DFT results

[the study of doping limits (r2SCAN, against HSE06's band edges)] Si2BP (space group I-42d, no. 122): n-type pinning energy below the CBM = -0.83 eV, EF − EV at the p-type doping limit = 0.12 eV, larger of the n-type and p-type doping limits = 0.12 eV